Computed values

Compound  Space group  Method  Resistivity times mean free path along worst axis [×10⁻¹⁶ Ω m²]
La₄TeSeS₂  P2/m  r2SCAN+rVV10  74.2